| Crystal | Symmetry | Method | Calculated band-gap energy [eV] |
|---|---|---|---|
| NiGaF5 | C2221 | r2SCAN+U | 4.6 |